Computed values

| compound | space group | system | measured | functional | remark | IP [eV] |
|---|---|---|---|---|---|---|
| Ga₄N₃P | No. 160 | (112̄0) slab, 5.0 Å film | - | hybrid DFT (HSE06) | - | 5.6 |
| gamma-H4NBr | P4/nmm | sheet, 1 layer | - | HSE06+D3 | - | 7.9 |
| CdIn₄P₄Se | No. 160 | (112̄0) slab, 8.4 Å film | - | DFT (PBEsol) | - | 5.3 |
| MgPb₄S₂Se₃ | No. 160 | (112̄0) slab, 6.2 Å film | - | hybrid DFT (HSE06) | doubtful: the cells may differ in a second way, such as a distortion that only some of them made, so their differences needn't come from the stated change | 5.0 |
| radium oxide | No. 194 | (112̄0) slab, 7.8 Å film | - | hybrid DFT (HSE06) | - | 2.6 |
| InAl4P2As3 | Imm2 | (100) surface, 4.0 Å film | - | optB86b-vdW | - | 5.3 |
| MgBi₂F₁₂ | No. 2 | ultrathin sheet, 2 layers | - | r2SCAN+D3(BJ) | - | 11.1 |
| GaBN₂ | No. 156 | (112̄0) slab, 8.6 Å film | - | DFT (r2SCAN) | - | 5.4 |
| SrH₂S₂ | No. 164 | ultrathin sheet, 2 layers | - | DFT (LDA) | - | 5.4 |
| BiSbSeTe₂ | - | ultrathin sheet | - | DFT (r2SCAN) | - | 5.3 |
| Cd₂Zn₃S₅ | No. 8 | (010) slab, 5.8 Å film | - | DFT (r2SCAN) | - | 6.2 |
| zinc monoxide | No. 62 | (001) slab, 7.8 Å film | ZnO (P63mc): ionisation energy 7.82 eV (photothreshold) | DFT (PBEsol) | - | 5.4 |
| CsPb₂F₅ | No. 139 | (100) slab, 4.7 Å film | - | DFT (r2SCAN) | doubtful: the cells may differ in a second way, such as a distortion that only some of them made, so their differences needn't come from the stated change | 6.2 |
| scheelite-type europium(II) molybdate | - | (001) slab, 11.5 Å film | - | hybrid DFT (HSE06) | - | 4.5 |
| GeP | - | As substituting for P in a sheet, 1 in 18 | - | DFT (r2SCAN) | - | 5.9 |
| inverse perovskite Sr₃GeO | No. 62 | (100) slab, 3.5 Å film | - | DFT (r2SCAN) | - | 2.5 |
| BaAgSn | No. 198 | (001) slab, 7.3 Å film | - | DFT (r2SCAN) | - | 2.4 |
| Pb₄SnTe₅ | No. 71 | (100) slab, 4.5 Å film | - | DFT (LDA) | - | 4.8 |
| LaTlSSe | No. 160 | (112̄0) slab, 4.3 Å film | - | DFT (PBEsol) | - | 4.8 |
| CdHgS₂ | No. 33 | (100) slab, 3.6 Å film | - | sX-LDA | - | 6.2 |
| Mg₂Pb₂SnS₅ | No. 160 | (112̄0) slab, 7.9 Å film | - | hybrid DFT (HSE06) | doubtful: the cells may differ in a second way, such as a distortion that only some of them made, so their differences needn't come from the stated change | 5.4 |
| PbSn₂SSe₂ | No. 139 | (110) slab, 14.8 Å film | - | DFT (PBEsol) | - | 3.9 |
| Li2PbF6 | P-31m | (11-20) surface, 10.1 Å film | - | DFT (PBEsol) | - | 7.8 |
| GaBNP | No. 12 | ultrathin sheet, 3 layers | - | HSE06+D3 | doubtful: the k-points may have missed a band edge, or a crossing of bands | 5.9 |
| Pb₄SnSeTe₄ | No. 107 | (110) slab, 12.7 Å film | - | DFT (r2SCAN) | - | 4.5 |
| HgZnSe₂ | No. 33 | (100) slab, 14.3 Å film | - | hybrid DFT (HSE06) | - | 6.0 |
| RuSeTe | P21/c | (100) surface, 12.3 Å film | - | MGGAC | - | 5.1 |
| LiBaBi | No. 194 | (112̄0) slab, 9.9 Å film | - | hybrid DFT (HSE06) | - | 3.4 |
| W₂S₃Te | No. 8 | ultrathin sheet, 3 layers | - | DFT (LDA) | doubtful | 5.9 |
| monoclinic sodium metathioantimonite | - | (001) slab, 8.5 Å film | - | PBEsol+D3 | - | 4.6 |
| Sb2STe2 | R-3m | sheet, 1 layer | - | rVV10 | - | 5.2 |
| MgAg₂TiSe₄ | No. 82 | (100) slab, 8.9 Å film | - | DFT (r2SCAN) | - | 6.2 |